Calculations on a surface Ti atom (bonded to 5 N, and to F and W of the adsorbate; 0.1 Å above the adsorbate-free surface's top heavy atom; one of 2 alike) beside the adsorbed product of the step WF5* → WF4* + F* (earlier: WF6 dissociates at its bond to F) on clean TiN(100) slab (coverage 0.86 × 10¹⁴ cm⁻²) with PBEsol ΔSCF on r2SCAN+rVV10 geometries (remark: its lab check passed, but had no case like this; the product may have lower forms) yield a Ti 2p3/2 relative binding energy (substrate line set to zero) of 0.00 eV.
Calculations on a surface Ti atom (bonded to 6 O; 1.6 Å below the adsorbate-free surface's top heavy atom) beside intact adsorbed HfCl4 on anatase TiO2(001) hydroxylated to 4.7 terminal OH groups/nm² (coverage 0.78 × 10¹⁴ cm⁻²) with r2SCAN ΔSCF on r2SCAN+rVV10 geometries (remark: its lab check passed, but had no case like this; the real surface's full reconstruction is left out; less sure, as electrons probably drifted into a level that the hole pulls down; less sure for a transition metal in a compound) yield a Ti 2p3/2 relative binding energy (substrate line set to zero) of 0.20 eV and a relaxation contribution to the Ti 2p3/2 chemical shift with respect to the substrate peak of -0.01 eV.
Calculations on a surface Ti atom (bonded to 8 Si, and to N of the adsorbate; 0.2 Å above the adsorbate-free surface's top heavy atom; one of 2 alike) beside intact adsorbed Hf(NEtMe)4 on bare C54-TiSi2(001) (coverage 0.64 per nm²) with r2SCAN ΔSCF on r2SCAN+rVV10 geometries (remark: its lab check passed, but had no case like this; the thin slab distorts; the surface is metastable, as it has a lower form) yield a Ti 2p3/2 relative binding energy (substrate line set to zero) of 0.86 eV, an initial-state contribution to the Ti 2p3/2 core-level shift relative to the substrate peak of 1.19 eV and a relaxation contribution to the Ti 2p3/2 chemical shift with respect to the substrate peak of -0.33 eV.